DFT results

| formula | space group | system | theory | remark | result |
|---|---|---|---|---|---|
| Eu2Mo3O12 | C2/c | - | r2SCAN | the magnetic order is undecided | largest atomic moment 5.96 μB; magnetisation 0.59 T; lead of parallel spins over the best other order 1 meV per magnetic atom |
| tetragonal N5 Nb4 | I4/m | interstitial Sc | r2SCAN | with one Nb atom pushed out of its site | volume that one added Sc atom takes up 8.4 Å³ |